Calculated properties

GGA-PBEsol run on interstitial O at the coincidence interface of C54 TiSi2(001) with Ta-terminated WC-type TaN(0001), one solute atom per 1.38 nm², matched at 7:19 surface cells, rotated by 4.2°, TaN strained by -1.2% and -1.8%, with a the shortest axis and c the longest (remark: the same calculation in r2SCAN missed its lab check; an idealized interface, with no sites tried inside the TaN; the conductor would break within itself first) finished: change in ideal work of separation per segregant atom, Rice-Wang thermodynamic model, segregant on the TiSi2 fracture surface (negative if embrittling) = -0.61 eV
optB88-vdW//rev-vdW-DF2 run on reaction Ru(tmm)(CO)* → Ru(CO)* + tmm* on Ru/Si-terminated CsCl-type RuSi(110), tmm: trimethylenemethane (remark: the same calculation in rev-vdW-DF2 missed its lab check; the barrier may be too low, as DFT didn't follow the whole path; DFT didn't follow the whole path) finished: activation barrier relative to the adsorbed reactant = 1.80 eV
r²SCAN run on Σ3 (111)[1-10] symmetric tilt grain boundary in bcc Ta (remark: a lower structure may exist; may depend on the cell's size) finished: nearest-neighbour Ta–Ta spacing (minimum) = 2.60 angstrom
r²SCAN+rVV10 run on bare Ru(0001), dicarbonyl(cyclopentadienyl)(ethyl)ruthenium adsorbed on a full inhibitor layer of acetic acid (bound by AcOH → C2H3O2* + ½ H2; 7.6 per nm²), 1.57 nm² cell (remark: not checked against measurements) finished: non-dissociative adsorption energy (negative if bound) = -0.49 eV
rev-vdW-DF2//PBE0-D3(BJ) run on the gas-phase reaction AlH3 → AlH + H2 (remark: the same calculation in ωB97M-V missed its lab check on main-group barriers) finished: activation enthalpy at 298 K (one step) = 230.6 kJ/mol
ωB97M-V/SMD//B3LYP-D4 with 12 explicit outer waters and a learned potential's vibrations run on aqueous conversion of [Zn(HO2)3(H2O)2]⁻ (trigonal bipyramidal, singlet, ligand bound by 3 O, protonated at O ×3) to [Zn(HO2)(H2O2)2(OH)2]⁻ (trigonal bipyramidal, singlet, ligand bound by 1 O and 2 OH, protonated at O ×3 and coordinated O ×2), balanced by liquid water; ligand, in any protonation state: peroxide (remark: not checked against measurements; unsure by about 10 kJ/mol) finished: standard Gibbs energy change at 25 °C = 12.0 kJ/mol
HISS run on near-interfacial V_O in an amorphous HfO2/InGaZn4O7 bilayer, both layers amorphous, 2.9 Å into the amorphous InGaZn4O7 from interface 2, at a site bonded to 1 Ga + 3 Zn (remark: one site in one model; one charge is only metastable; the glass itself may hold the carrier; a lower structure may be missing; the same calculation in HSE06 missed its lab check) finished: (+2/+1) charge transition level above the VBM of amorphous InGaZn4O7 = 3.84 eV, (+2/0) charge transition level above the VBM of amorphous InGaZn4O7 = 3.62 eV
PBE0-D3(BJ)//ωB97X-D3(BJ) run on gas-phase protolysis Mo(N(CH3)2)4 + CH3OH → Mo(N(CH3)2)3(CH3O) + HN(CH3)2 (remark: the same calculation in ωB97M-V missed its lab check on transition metals' reaction enthalpies) finished: ΔH_rxn at 298 K = -12.5 kJ/mol
RPBE//r²SCAN+rVV10 run on W(110)-(2×1)-O (0.5 ML, threefold hollow sites), (cyclopentadienyl)tris(dimethylamido)hafnium adsorbed, 1.13 nm² cell (remark: not checked against measurements; crowded by its periodic images) finished: non-dissociative adsorption energy (negative if bound) = 2.00 eV
RPBE on r²SCAN+rVV10 geometries run on single Mg atom on freestanding 1T-TiS2 monolayer with two S vacancies at nearest sites on opposite faces (remark: not checked against measurements; the empty opening is metastable; assumes that the spin changes freely) finished: Eb for penetration through the sheet, from the landing site = 1.27 eV
r²SCAN run on Si DB backed by three Si atoms near the Si(001)/Al2O3 interface, 0.9 Å into the Si from interface 1, the upper (001) face of Si against Al2O3, total charge 0, reaction: Si• + HF → Si-F + H (remark: one path at one site in one model; the start was held apart, and is no minimum; the released atom ends up bonded, not free; more than one step, with one saddle converged; the path dips below its start; only H's modes are counted; not checked against measurements) finished: zero-point energy contribution to the forward reaction barrier for hydrogen (¹H) = -0.135 eV, ΔE_ZPE‡ (forward, D) = -0.095 eV, zero-point shift of the backward barrier, protium = -0.075 eV, zero-point vibrational energy correction to the reverse activation barrier, deuterium isotope = -0.053 eV, ΔE_ZPE (reaction, H) = -0.060 eV, zero-point energy correction to the reaction energy, with deuterium = -0.042 eV
ωB97X-D3(BJ) run on gaseous ZrF(NMe2), name: (dimethylamido)fluorozirconium (remark: a ground state's spin is unsure) finished: zero-point energy = 2.271 eV
ωB97M-V//ωB97X-D3(BJ) run on gas-phase dissociation CF3CHFCHF2⁻ (much stretched) → CHF2CHCF3⁻ + F, parent molecule: 1,1,1,2,3,3-hexafluoropropane (remark: not checked against measurements) finished: energy change on dissociation at 0 K = 2.32 eV
transition-state theory on RPBE//r²SCAN+rVV10 run on H-Si(111) surface with each top Si atom singly terminated, etch step (*Si)GeHF2 + HCl(g) → *SiH + GeHClF2(g) (HCl breaking the last Ge-Si back bond), 1.15 nm² cell (remark: r2SCAN+rVV10 missed its lab check on barriers) finished: log10 of the rate of passage through the TS in s⁻¹ per free site from the gas-phase reactant at 1 Torr and 25 °C = -29.5, log10 of the rate of passage through the TS in s⁻¹ per free site from the gas-phase reactant at 1 Torr and 250 °C = -15.8, log10 of the rate of passage through the TS in s⁻¹ per free site from the gas-phase reactant at 1 Torr and 600 °C = -8.3
r²SCAN+rVV10 run on NH2 adsorbed on a bare AlN(10-10) slab, coverage 1.08 per nm², intact (remark: not checked against measurements) finished: adsorption energy (negative if bound) = -2.73 eV
GGA-PBEsol run on P42/nmc tetragonal Hf0.5Zr0.5O2, La on 6.25% of cation sites, compensating O vacancies on 1.56% of O sites, clamped to the polar phase's (111) plane at +1% biaxial strain, in its own lowest orientation, one quasi-random Hf15Zr15La2O63 cell (remark: not checked against measurements; the tetragonal cell is distorted, and is tetragonal only on average) finished: mean electronic dielectric constant = 5.27
HSE run on 4H-SiC (P63mc), As on Si's site next to a vacancy of C, in its lowest form at each charge (remark: not checked against measurements) finished: relaxation volume of the defect with charge 0 = 1.1 Å3, formation energy sensitivity to equibiaxial tensile strain in the (001) plane for the defect with charge 0, ∂E_form/∂ε = 19 meV/%, strain sensitivity of the defect formation energy under [100] uniaxial tensile stress, signed minimum over orientations (q = 0) = -67 meV/%, strain derivative of the defect formation energy for uniaxial stress along [100] (tensile strain positive), charge state 0, maximum over defect orientations = 157 meV/%
transition-state theory on ωB97M-V//r²SCAN+rVV10 run on a-SiO2 with a surface OH coverage of 4.1 per nm², reaction O-[C4H12NSi]* + MoCp2H2 → O-MoH(C5H5)2* + [C4H12NSi]H (MoCp2H2 = bis(cyclopentadienyl)dihydridomolybdenum) at a full inhibitor layer of bis(dimethylamino)dimethylsilane (bound by SiMe2(NMe2)2 + H* → SiC4H12N* + C2H7N; 2.1 per nm²), 1.45 nm² cell, gas at 10 Pa (remark: not checked against measurements; from a constrained structure, not a true saddle; one patch of a glass that a learned potential made; the slab has a lower form; with estimated vibrations) finished: log10(r_net / s⁻¹) per site at 150 °C, competing reactions neglected = -37.4, log10(r_net / s⁻¹) per site at 250 °C, competing reactions neglected = -30.4, log10(r_net / s⁻¹) per site at 350 °C, competing reactions neglected = -25.5
CCSD(T)//ωB97X-D3(BJ) run on the gas-phase dissociative ionization e⁻ + TaF3(OH) → TaF3 + OH⁺ + 2 e⁻ (remark: not checked against measurements) finished: thermochemical threshold Eth(0 K) = 17.57 eV
RPBE//r²SCAN+rVV10 run on O-covered NiAl(110) at a coverage of 17.3 O atoms/nm², starting from the clean surface, reaction H2O(g) → O(surface) + H2(g), 0.92 nm² cell (remark: r2SCAN+rVV10 missed its lab check; a rebuilt layer, which a real surface needn't reach; r2SCAN+rVV10's magnetism here may be an artefact) finished: mean ΔE_rxn from zero up to this coverage = -1.14 eV
rev-vdW-DF2//r²SCAN+rVV10 run on bulk CuCl2 (C2/m), etch reaction CuCl2(s) + 2 HI(g) → CuI2(g) + 2 HCl(g) (remark: only r2SCAN+rVV10 has a lab check's verdict; its electronic state is in doubt) finished: ΔE_overall per atom removed = 0.71 eV
binary-encounter-Bethe (BEB) theory on Hartree-Fock orbitals with an ωB97M-V threshold run on gaseous LaO, name: lanthanum monoxide (remark: not checked against measurements; Hartree-Fock's electronic state may differ from DFT's) finished: total cross section for ionization by electron impact at 50 eV = 8.22 Å², total cross section for ionization by electron impact at 70 eV = 8.15 Å², total cross section for ionization by electron impact at 100 eV = 7.62 Å², total cross section for ionization by electron impact at 200 eV = 5.83 Å², total cross section for ionization by electron impact at 500 eV = 3.36 Å², total cross section for ionization by electron impact at 1000 eV = 2.03 Å²
HSE06 on r²SCAN geometries run on a-In–Ga–Zn–O with cation ratio In:Ga:Zn = 2:2:1, O atom (bonded to 2 Ga and 1 Zn at 1.86 to 2.02 Å), defect-free, quenched sample 5 (remark: such values missed their lab check; a learned potential made the glass) finished: oxygen-17 quadrupolar coupling C_Q = 3.68 MHz
HSE06 on r²SCAN geometries run on a-In–Ga–Zn–O with cation ratio In:Ga:Zn = 1:3:2, Ga atom (bonded to 5 O at 1.86 to 2.21 Å), defect-free, quenched sample 3 (remark: such values missed their lab check; a learned potential made the glass) finished: ⁷¹Ga quadrupole coupling constant (C_Q) = 14.1 MHz